DFT results

compound; symmetry; theory; result
orthorhombic NbAl2; Cmmm; r2SCAN; "Nb 4d PDOS per atom integrated over occupied states 4.7; occupied Nb 4d band centre relative to E_F -2.51 eV; Al 3p PDOS per atom integrated over occupied states 2.0; occupied Al 3p band centre relative to E_F -3.95 eV"
triclinic LiMnO(AsO4); P-1; r2SCAN+U; "O 2p PDOS per atom integrated over occupied states 5.0; band center ε_2p − E_VBM of occupied O states -3.23 eV"
tetragonal Y5PdZn4; P4/mmm; r2SCAN; "Y 4d PDOS per atom integrated over occupied states 2.4; occupied Y 4d band centre relative to E_F -1.84 eV; Pd 4d PDOS per atom integrated over occupied states 9.3; occupied Pd 4d band centre relative to E_F -3.36 eV; Zn 3d PDOS per atom integrated over occupied states 9.9; occupied Zn 3d band centre relative to E_F -7.21 eV"
monoclinic Ba2GeBr6; P21/c; r2SCAN+rVV10; "Ba 5p PDOS per atom integrated over occupied states 6.0; band center ε_5p − E_VBM of occupied Ba states -12.26 eV; Ge 4s PDOS per atom integrated over occupied states 2.0; band center ε_4s − E_VBM of occupied Ge states -6.07 eV; Ge 4p PDOS per atom integrated over occupied states 1.7; Br 4p PDOS per atom integrated over occupied states 5.6"
monoclinic Ca2Co2Ge2N; C2/m; r2SCAN; "N 2p PDOS per atom integrated over occupied states 4.4; occupied N 2p band centre relative to E_F -4.76 eV"
tetragonal Au2In3Ga; P-4m2; r2SCAN; "Ga 4s PDOS per atom integrated over occupied states 1.3; occupied Ga 4s band centre relative to E_F -5.85 eV; Ga 4p PDOS per atom integrated over occupied states 2.0; occupied Ga 4p band centre relative to E_F -3.46 eV"
monoclinic Fr2AmB2O7; C2/c; r2SCAN; "O 2p PDOS per atom integrated over occupied states 4.7; band center ε_2p − E_VBM of occupied O states -2.92 eV"
monoclinic InSnTe3; C2/m; r2SCAN+rVV10; "In 5s PDOS per atom integrated over occupied states 1.2; occupied In 5s band centre relative to E_F -5.66 eV; In 5p PDOS per atom integrated over occupied states 1.7; Sn 5s PDOS per atom integrated over occupied states 1.6; occupied Sn 5s band centre relative to E_F -6.83 eV; Sn 5p PDOS per atom integrated over occupied states 2.1"
rhombohedral MnTe2; R-3m; r2SCAN+rVV10; "Mn 3d PDOS per atom integrated over occupied states 5.5; occupied Mn 3d band centre relative to E_F -3.47 eV; Te 5s PDOS per atom integrated over occupied states 1.9; occupied Te 5s band centre relative to E_F -11.32 eV; Te 5p PDOS per atom integrated over occupied states 4.4; occupied Te 5p band centre relative to E_F -2.91 eV"
monoclinic Y2MgCo2; C2/c; r2SCAN; "Y 4d PDOS per atom integrated over occupied states 2.2; occupied Y 4d band centre relative to E_F -1.74 eV; Co 3d PDOS per atom integrated over occupied states 7.9; occupied Co 3d band centre relative to E_F -1.91 eV"
monoclinic Mg4In3Ga2; C2/m; r2SCAN; "In 5s PDOS per atom integrated over occupied states 1.3; occupied In 5s band centre relative to E_F -5.52 eV; In 5p PDOS per atom integrated over occupied states 2.6; occupied In 5p band centre relative to E_F -3.17 eV; Ga 4s PDOS per atom integrated over occupied states 1.3; occupied Ga 4s band centre relative to E_F -6.70 eV"
Li4EuN2; I41/amd; r2SCAN; "Eu 5d PDOS per atom integrated over occupied states 1.4; occupied Eu 5d band centre relative to E_F -2.83 eV; Eu 4f PDOS per atom integrated over occupied states 6.7; occupied Eu 4f band centre relative to E_F -0.27 eV; N 2p PDOS per atom integrated over occupied states 4.5; occupied N 2p band centre relative to E_F -2.70 eV"
tetragonal Ba2Ca2Bi2Se; I4/mmm; r2SCAN+rVV10; "Ba 5p PDOS per atom integrated over occupied states 6.0; band center ε_5p − E_VBM of occupied Ba states -13.94 eV; Bi 6s PDOS per atom integrated over occupied states 1.9; band center ε_6s − E_VBM of occupied Bi states -9.63 eV; Bi 6p PDOS per atom integrated over occupied states 4.9; band center ε_6p − E_VBM of occupied Bi states -1.08 eV"
monoclinic SrRhZn3; C2/m; r2SCAN; "Rh 4d PDOS per atom integrated over occupied states 8.9; occupied Rh 4d band centre relative to E_F -2.31 eV; Zn 3d PDOS per atom integrated over occupied states 10; occupied Zn 3d band centre relative to E_F -7.41 eV"
cubic PdPtZn2; Fm-3m; r2SCAN; "Pd 4d PDOS per atom integrated over occupied states 9.6; occupied Pd 4d band centre relative to E_F -3.35 eV; Pt 5d PDOS per atom integrated over occupied states 9.4; occupied Pt 5d band centre relative to E_F -3.54 eV; Zn 3d PDOS per atom integrated over occupied states 10; occupied Zn 3d band centre relative to E_F -7.55 eV"
HgGaAlSe2S2; C2; r2SCAN+rVV10; "Hg 5d PDOS per atom integrated over occupied states 9.9; band center ε_5d − E_VBM of occupied Hg states -6.15 eV; Ga 4s PDOS per atom integrated over occupied states 1.0; band center ε_4s − E_VBM of occupied Ga states -7.26 eV; Ga 4p PDOS per atom integrated over occupied states 1.7; Al 3p PDOS per atom integrated over occupied states 1.7"